Computed values

At the DFT (PBE) level, PrBS3 (space group Pna21) (remark: 4f moments left out) shows a net spin moment of 0.00 μB per atom.
At the r²SCAN+rVV10 level, CrRhO3 (space group #161) shows a net spin moment of 0.60 μB per atom.
At the HSE06+D3 level, SO3I2Cl (space group #2) shows a net spin moment of 0.00 μB per atom.
According to hybrid DFT (HSE06), post-perovskite sodium trifluorozincate has a net spin moment of 0.00 μB per atom.
At the r²SCAN+U level, Ni5VO8 (space group #216) shows a net spin moment of 0.36 μB per atom.
According to r²SCAN+rVV10, RaSiI6 (space group #15) has a net spin moment of 0.00 μB per atom.
At the DFT (PBE) level, TmFeNi3B4 (space group #31) (remark: 4f moments left out) shows a net spin moment of 0.00 μB per atom.
At the r²SCAN+U+rVV10 level, iron tribromide (FeBr3) (space group #148) shows a net spin moment of 0.00 μB per atom.
At the r²SCAN+rVV10 level, Ca4P2Te (space group R-3m) shows a net spin moment of 0.00 μB per atom.
According to r²SCAN+U, MgMoO4 (space group P3121) has a net spin moment of 0.00 μB per atom.
At the DFT (r2SCAN) level, La3Pd3ZnP2 (space group #194) shows a net spin moment of 0.00 μB per atom.
According to HSE06+D3, AgGaGeTe4 (space group #82) has a net spin moment of 0.00 μB per atom.
At the DFT (r2SCAN) level, CsAgSiAs2 (space group #67) shows a net spin moment of 0.00 μB per atom.
At the HSEsol level, LiAg3Sn2Te4 (space group P4mm) shows a net spin moment of 0.00 μB per atom.
According to hybrid DFT (HSE06), LiLaGe (space group #62) has a net spin moment of 0.00 μB per atom.
According to optB86b-vdW, Na2AgBr3 (space group #164) has a net spin moment of 0.00 μB per atom.